First-principles data

compound  space group  system  theory  remark  result
SiO2(101) (α-cristobalite, single SiOH: 4.9 nm⁻²)  -  O atom (in C6H18N3O3Zr; bonded to O and C; accepting an H bond from O) of the adsorbed product of the step O-Zr(NMe2)3* + O3 → O-Zr(NMe2)2(NMeCH2-OOOH)* (earlier: Zr(NMe2)4 binds at O-H and loses NMe2 as HNMe2), surface coverage 0.61 nm⁻²  r2SCAN ΔSCF on r2SCAN+rVV10 geometries  not checked against measurements; the product may have lower forms; less sure, as electrons probably drifted into a level that the hole pulls down  O 1s BE shift (reference: O attached to O in O3 vapor) -2.95 eV; final-state relaxation contribution to the O 1s chemical shift referenced to O bonded to O in the free O3 molecule -2.19 eV
4H-SiC  P63mc  B on C's site next to a vacancy of C, on the quasi-cubic site of C and the quasi-cubic site of C, net spin 0 μB at charge +1 and 1 μB at charge 0  HISS  such values missed their lab check  structural relaxation energy of the q = +1 state from the atomic positions of the q = 0 state 0.73 eV; HR factor, q = +1, starting at the q = 0 geometry 17; effective phonon frequency ħΩ for charge state +1 in the +1/0 configuration coordinate diagram 40 meV; structural relaxation energy of the q = 0 state from the atomic positions of the q = +1 state 0.62 eV; HR factor, q = 0, starting at the q = +1 geometry 14; effective phonon frequency ħΩ for charge state 0 in the +1/0 configuration coordinate diagram 39 meV
bond-breaking step that turns adsorbed SiClF3 into adsorbed SiClF2 plus fluorine adatom on Si/Ti-terminated Ti5Si3(0001)  -  -  r2SCAN+rVV10//rev-vdW-DF2  not checked against measurements; run without spin, with rev-vdW-DF2's change with spin added; the program warned about an electronic state  ΔE_rxn (species adsorbed separately) -1.42 eV
the aqueous cleavage of the Sn-O bond of Sn(OH)3-OSn(OH)3 (a cluster model of SnO2) by HF2⁻  -  no further explicit waters, etchant at 1 mol/L, a path on which the metal first binds the new group  LC-ωPBE-D3(BJ)/SMD//B3LYP-D4  this method missed its lab check; includes the metal's uptake of water; the metal may hold too few waters; with so few waters the separated reactants lie too high, so the etchant seems too reactive; forms with a further bridge, which can be much lower, were left out  ΔG for forming the first intermediate, with the bond unbroken and a new non-water ligand on the metal, from the separate reactants at 25 °C -54.5 kJ mol⁻¹; ΔG of TS2 vs. separated reactants (Sn–F formation, 25 °C) -18.2 kJ mol⁻¹; G_rel of intermediate 2 after coordination of a new non-water ligand to the metal and before bond cleavage (25 °C, reference: separated reactants) -85.2 kJ mol⁻¹; Gibbs energy ΔG of transition state 3 (hydrogen transfer step) with respect to infinitely separated reactants at 25 °C -36.0 kJ mol⁻¹
cubic InAl3P4  P-43m  Pd_In, chemically ordered alloy  DD-RSH-CAM  less sure for a partly filled d or f shell  charge-state transition level (+1/0) referenced to the VBM 0.41 eV; charge-state transition level (+1/0) under the CBM 2.14 eV; charge-state transition level (0/-1) referenced to the VBM 1.14 eV; charge-state transition level (0/-1) under the CBM 1.41 eV; charge-state transition level (-1/-2) referenced to the VBM 1.95 eV; charge-state transition level (-1/-2) under the CBM 0.60 eV
reaction Ru(cymene)(tmm)* + O* → Ru(cymene)* + CH2C(CH2)CH2O* on Ru(0001) precovered with 5.0 O per nm²  -  1.59 nm² cell, cymene: p-cymene, tmm: trimethylenemethane  harmonic transition-state theory on r2SCAN+rVV10//rev-vdW-DF2  the same calculation in rev-vdW-DF2 missed its lab check on clean surfaces' barriers; a lower minimum lies just before the saddle; DFT didn't follow the whole path; may be too fast, as any rise to the separated fragments isn't counted  log10 of the forward rate coefficient in s⁻¹ per surface site at 200 °C, for unit coverages of the reactants 11.7; log10 of the forward rate coefficient in s⁻¹ per surface site at 300 °C, for unit coverages of the reactants 12.0; log10 of the forward rate coefficient in s⁻¹ per surface site at 400 °C, for unit coverages of the reactants 12.2
an intermediate of the gas-phase reaction Ti(N(CH3)2)4 + Si(NH2)4 → Ti(N(CH3)2)3(NH2) + Si(NH2)3(N(CH3)2)  -  singlet, with both the old and the new bonds; second reactant: a molecular model of an amino group; surface modeled: silicon nitride  PBE0-D3(BJ)//ωB97X-D3(BJ)  not checked against measurements  relative enthalpy at 298 K (vs. separated reactants) -9.4 kJ mol⁻¹
O_i near the HfO2/SiO2/Si0.75Ge0.25(001) interface (Si0.75Ge0.25 strained to Si)  -  6.6 Å into the Si0.75Ge0.25 from interface 4, the lower (001) face of Si0.75Ge0.25 against SiO2, bonded to 2 Si at charge 0  DFT-HSE06  one site in one model; shallow levels aren't counted  sole stable charge state within the Si0.75Ge0.25 band gap 0.00 e
a shorted capacitor of polar (Pca21) Hf0.5Zr0.5O2 (111) between Ru(0001) electrodes  -  6 cation planes thick, ordered alloy, hcp Ru strained to fit the film, abrupt single-domain model, polarization counted from cubic fluorite, with Sc in place of all the outermost cations and 1/2 O removed for each outermost cation at its top interface, polarized toward the top interface  RPBE on r2SCAN+rVV10 geometries  the same calculation in HSE06 missed its lab check  n-type SBH (polarization away from the interface) 1.61 eV; EC − EF at the interface that the polarisation points towards 1.93 eV; hole barrier Φh at the interface with negative bound polarization charge 2.49 eV; hole barrier height for polarization directed toward the interface 2.17 eV
gaseous RhH(Me-amd)(SiHCl2)(CO)  -  Me-amd: N,N'-dimethylacetamidinate  ωB97X-D3(BJ)  -  magnitude of the dipole moment 3.89 D
silicon (amorphous, hydrogenated, 10 at.% H, cell formula H12Si108)  -  reaction Si-H + H2S → Si-SH + H2 of one molecule with one Si-H bond, d(Si–H) = 1.49 Å for a single typical bond, attacked Si: 2 H, 2 Si, leaving H: 1 Si  r2SCAN on r2SCAN+rVV10 geometries  barely checked against measurements; a learned potential made the glass; some cells of the glass have a lower form; probably about 0.2 eV too low, to judge by coupled cluster on molecules  transition state energy ETS (referenced to the free gas and pristine glass) 1.98 eV
N diffusion along the coherent interface of Rh(111) with Ru(0001)  -  heterointerface cell of 1:1 surface cells at 0°, Ru lattice strained to fit by -0.6% and -0.6%  DFT-PBEsol  the same calculation in r2SCAN missed its lab check; an idealized interface  diffusion activation energy along [-101], including any defect formation 1.39 eV; diffusion activation energy along [1-21], including any defect formation 1.39 eV; activation energy difference relative to bulk diffusion, along the easiest direction -0.01 eV; Ea,gb(min) − Ea,bulk + ΔE_seg -0.12 eV
cyclo[CCHCH2CHCHCHCHCH](ads) on Rh(100)  -  -  rev-vdW-DF2  this method missed its lab check  formation energy referenced to gas-phase CH4 and H2 6.52 eV
fluorinated (-111) surface of monoclinic HfO2 with 18.3 F atoms per nm²  -  ligand transfer F* + SiH4 → H* + SiH3F, which hands H to a top Hf atom (originally bonded to 5 F and 3 O), 1.31 nm² supercell  RPBE//r2SCAN+rVV10  not checked against measurements; the starting site has a lower form; the surface is metastable, as it has a lower form  adsorption energy before reaction (negative if bound) 0.35 eV; reaction energy to the adsorbed products, referenced to the separated reactants, excluding desorption 1.41 eV; energy of the separated products relative to the separated reactants, in the most stable surface configuration found 0.26 eV
cubic diamond (carbon)  -  (Mg_C + H_i) complex, charge +1, spin 1, about C3v symmetry, nucleus: H with 1 C at 1.01 Å and 1 Mg at 1.58 Å, part of the defect, 2.22 Å from the atom with the most spin  DFT-HSE06  -  ¹H principal hyperfine coupling constant (smallest in magnitude) 1.69 MHz; ¹H hyperfine parameter A2 (principal values ordered by magnitude) 2.74 MHz; ¹H A-tensor principal component of greatest magnitude 2.74 MHz
a-InGaZnO (In:Ga:Zn = 5:1:6)  -  O atom (bonded to 4 Zn; 2.78 Å from the defect) at an O vacancy holding two H (charge 0; as two H on metals; the missing O was bonded to 1 In and 2 Zn; nearest metals Zn at 1.9 Å, In at 2.1 Å, Zn at 2.1 Å, Zn at 2.8 Å and Zn at 3.0 Å)  HSE06 on r2SCAN geometries  such values missed their lab check; a learned potential made the glass; includes a lasting rearrangement of the glass  C_Q(¹⁷O) -2.09 MHz
a-InGaZnO (In:Ga:Zn = 3:1:1)  -  In atom (bonded to 6 O; 3.73 Å from the defect) at an O vacancy holding two H (charge 0; as two H on metals; the missing O was bonded to 1 In and 2 Ga; nearest metals Ga at 2.0 Å, Ga at 2.2 Å, In at 2.7 Å, In at 3.4 Å and In at 3.6 Å)  HSE06 on r2SCAN geometries  such values missed their lab check, which had only other elements; a learned potential made the glass  C_Q(¹¹⁵In) -228 MHz
[Hf(C6H5O3)(OH)(H2O)4]²⁺ complex in water  -  pentagonal bipyramidal, singlet, ligand bound by 1 carbonyl O and 1 phenolic O; ligand, in any protonation state: maltolate  ωB97M-V/SMD//B3LYP-D4 with no outer waters  -  Wiberg bond order from Hf to the ligand's phenolic O 0.60; WBO(Hf–O, ligand carbonyl) 0.49; Hf–OH Wiberg bond index 1.05; lowest Hf–H2O bond order (Wiberg) 0.34; max. WBI(Hf–OH2) 0.38
alpha-aluminum(III) oxide  R-3c  Cu_i, total magnetization (μB): 1 for q = 0, 0 for q = -1, metastable minimum for q = -1  HISS  one charge is never the lowest (negative U); this method missed its lab check  charge-state transition level (0/-1) referenced to the VBM 8.22 eV; charge-state transition level (0/-1) under the CBM 1.22 eV
Ir(CH2CHCH2)3* on CO-precovered Ir(111), 5.6 CO nm⁻²  -  supercell area of 1.61 nm²  rev-vdW-DF2  this method missed its lab check on clean surfaces; it binds differently on the clean surface  ΔΔE_ads vs. clean surface (positive = weaker binding) 0.11 eV
β-trisilicon tetranitride  -  (Ge_Si + H_i) complex, total magnetization (μB): 1 for q = -2, 0 for q = -3, metastable minimum for q = -2  HISS  it has rearranged away from the named sites; one charge is never the lowest (negative U); the pair isn't bound at some charges  generalized coordinate change ΔQ, charge states -2/-3 3.64 amu^½ Å; largest atom displacement on changing charge state, -2/-3 0.55 Å
wurtzite GaN  P63mc  B on Ga's site next to Cd on Ga's site, charge 0, spin 1/2, about C1 symmetry, nucleus: N with 1 B at 1.65 Å and 3 Ga at 2.00 to 2.01 Å, 2.51 Å from the atom with the most spin  DFT-HSE06  -  ¹⁴N isotropic hyperfine coupling constant 13.0 MHz; nitrogen-14 anisotropic hyperfine parameter (A∥ − a)/2 4.56 MHz; ¹⁴N quadrupole coupling constant e²qQ/h 1.01 MHz; EFG asymmetry parameter η 0.36; Voronoi spin population of the atom 0.085 electrons; s contribution to the site's PAW-sphere spin magnetisation 0.006 electrons
atomic N on the Sc-terminated ScSi(010) surface  -  axes c < a < b, 1.7 N atoms/nm², most stable site  RPBE on rescaled rev-vdW-DF2 geometries  the same calculation in rev-vdW-DF2 missed its lab check on pure metals; run without spin, though it may be magnetic  binding energy of N to the surface with respect to gaseous NH3 minus 3/2 H2 (negative when exothermic) 0.34 eV
indium zinc oxide (amorphous, 1 In per 2 Zn)  -  In atom (with a share of the trapped electrons; neighbours O at 2.06, 2.09 and 2.31 Å; nearest metal Zn at 2.56 Å; 3.11 Å from the defect) at interstitial H (charge -1; as a hydroxyl; nearest metals Zn at 2.5 Å, Zn at 2.7 Å, In at 2.8 Å, Zn at 2.8 Å and In at 3.1 Å)  DFT-r2SCAN  not checked against measurements; a learned potential made the glass; it may ionize in a larger cell; metals trap two of the electrons, and in HSE06 such forms are almost never as stable as charge +1; includes a lasting rearrangement of the glass; without the cell's charged background, about 0.2 eV higher per unit of positive charge; with the core hole its sign may differ  initial-state In 1s core-level binding energy shift relative to the In average in the defect-free film -0.15 eV; In 1s BE shift (initial state only, same atom, defective minus pristine) -0.30 eV